Computed values

Crystal, Space group, Theory, Remark, net magnetization [μB per atom], experiment
Yb2Ni12P7, No. 174, HSEsol, -, 0.10, -
cubanite (CuFe2S3), -, r²SCAN+D4, in its own antiferromagnetic order, 0.00, -
alpha-Fe, -, vdW-DF2, -, 2.18, saturation moment per atom = 2.22 μB (ground state)
BaMnO3, P63mc, optB86b-vdW, in its own antiferromagnetic order, 0.00, -
EuCdGeSe4, No. 40, vdW-DF3-opt2, in its own antiferromagnetic order, 0.00, -
Ti5Si3, P63/mcm, hybrid DFT (HSE06), -, 0.00, -
Fe2Ge3, No. 116, rVV10, -, 0.00, -
Eu2O2(SO4), No. 15, BLYP, -, 1.33, -